Crystal; Space group; System; Theory; Remark; Result
ordered GeSe0.75S0.25; P-1, #2; Nb incorporated on the Ge sublattice (Nb_Ge), ordered alloy, Wyckoff 2i, site coordination 1 S + 2 Se, d_avg = 2.53 Å; HSE06; a charge may not be stable; highest stable charge 2 e
rhombohedral barium titanium oxide; -; Li interstitial defect (Li_i); DD-RSH-CAM; "a lower state may be missing; a further charge may be stable; this method missed its lab check"; "highest stable charge 1 e; lowest stable charge 0.00 e"
o-hafnium dioxide; Pca2_1, #29; Cu incorporated on the Hf sublattice (Cu_Hf); DD-RSH-CAM; "a further charge may be stable; this method missed its lab check"; highest stable charge 1 e
ordered Mg0.75Cd0.25Te; P-43m, #215; Sn incorporated on the Cd sublattice (Sn_Cd), ordered alloy; DD-RSH-CAM; -; "highest stable charge 2 e; lowest stable charge -1 e"
ordered Ga0.25Al0.75P; P-43m, #215; Ni incorporated on the Al sublattice (Ni_Al), ordered alloy; HSE06; this method missed its lab check; highest stable charge 0.00 e
Zn4SeS3; P-43m; interstitial C, an ordered alloy; DD-RSH-CAM; "a lower state may be missing; a charge may not be stable; this method missed its lab check"; "highest stable charge 4 e; lowest stable charge -2 e"
Ga3AlP4; P-43m; Cu on Al's site, an ordered alloy; HSE06; this method missed its lab check; "highest stable charge 0.00 e; lowest stable charge -2 e"
ordered In0.25Al0.75P; P-43m, #215; Ba incorporated on the Al sublattice (Ba_Al), ordered alloy; HSE06; "a further charge may be stable; not checked against measurements"; "highest stable charge 2 e; lowest stable charge -1 e"
2H-molybdenum(IV) selenide; P6_3/mmc, #194; Li interstitial defect (Li_i); r²SCAN+rVV10 with HSE06 band edges; a lower state may be missing; "highest stable charge 1 e; lowest stable charge 0.00 e"
alpha-tellurium(IV) oxide; P4_12_12, #92; Gd incorporated on the Te sublattice (Gd_Te); DD-RSH-CAM; this method missed its lab check; "highest stable charge 3 e; lowest stable charge -1 e"
ordered Mg0.5Zn0.5Se; P-4m2, #115; Ir incorporated on the Mg sublattice (Ir_Mg), ordered alloy; r²SCAN+rVV10 with HSE06 band edges; -; "highest stable charge 2 e; lowest stable charge -1 e"
C-type Dy2O3; -; Ru on Dy's site, on the 8a site with 6 O neighbours at a mean 2.28 Å; r²SCAN with HSE06 band edges; "a charge may not be stable; the carriers may be the host's own; a further charge may be stable"; highest stable charge 4 e
zinc-blende GeSi; F-43m; Ca on Ge's site; r²SCAN with HSE06 band edges; -; highest stable charge 1 e
Ga7AlAs8; F-43m; Hf on Ga's site, an ordered alloy, on the 24g site with 4 As neighbours at a mean 2.46 Å; r²SCAN with HSE06 band edges; this method missed its lab check; "highest stable charge 1 e; lowest stable charge 0.00 e"
rhombohedral antimony tritelluride; R-3m, #166; B incorporated on the Te sublattice (B_Te), Wyckoff 6c, CN = 3 (Sb), d_avg = 3.00 Å; r²SCAN+rVV10 with HSE06 band edges; "a further charge may be stable; this method missed its lab check"; highest stable charge 0.00 e
1T-hafnium(IV) sulfide; -; Ti interstitial defect (Ti_i); HSE06; "a lower state may be missing; the guest may have taken a host atom's site; a further charge may be stable; this method missed its lab check"; highest stable charge 4 e